DFT results

| formula | symmetry | system | method | ionization potential (IP) [eV] |
|---|---|---|---|---|
| BiScTeO6 | P-31c, no. 163 | (0001) face | r2SCAN meta-GGA | 5.77 |
| Cs2Sn2WN4 | R-3, no. 148 | (0001) face | r²SCAN+rVV10 | 1.82 |
| GaAlS3 | P321 | (0001) surface | r²SCAN+rVV10 | 5.50 |
| Ca2As2O7 | P-1, no. 2 | (1 0 0) face | r2SCAN meta-GGA | 7.11 |